Calculated properties

OH-covered bixbyite Y₂O₃(111), bridging OH site density 3.1 per nm², reaction O-H* + AlMe3 → O-AlMe2* + CH4 (first ligand exchange), 1.94 nm² surface cell
functional: HSE06-D3(BJ)//r²SCAN+rVV10
remark: r2SCAN+rVV10 missed its lab check on barriers; a lower path may exist
activation barrier (from the adsorbed state): 1.51 eV
transition-state energy (relative to the separated reactants): -1.42 eV
reverse barrier (from the adsorbed products): 0.88 eV

Si(100)-2×1 surface with one OH and one H per dimer and all OH groups aligned on one side of the row, reaction O-H* + ZrCp(NMe2)3 → O-Zr(C5H5)(NMe2)2* + HNMe2 (first ligand exchange), 1.18 nm² supercell
functional: HSE06-D3(BJ)//r²SCAN+rVV10
remark: r2SCAN+rVV10 missed its lab check on barriers; a barrierless path may exist; the saddle may be that of another motion
activation barrier (from an intermediate): 0.05 eV
transition-state energy (relative to the separated reactants): -1.09 eV
reverse barrier (from the adsorbed products): 0.73 eV
overall barrier (largest rise from any state to a later one, desorption included): 0.15 eV